Compound & Case & Theory & Remark & Quadrupole coupling C_Q of ⁶⁷Zn [MHz] & Field-gradient asymmetry η \\
\hline
reduced-density amorphous InGaZnO4 (ρ = 5.53 g cm⁻³) & Zn atom (bonded to 4 O; 3.59 Å from the defect) at interstitial H (charge +1; as a hydroxyl; nearest metals Zn at 2.4 Å, Ga at 2.5 Å, Ga at 2.5 Å, In at 2.6 Å and In at 3.0 Å) & r2SCAN & such values missed their lab check; a learned potential made the glass; the sign means little, as η is near 1 & 23.6 & 0.91 \\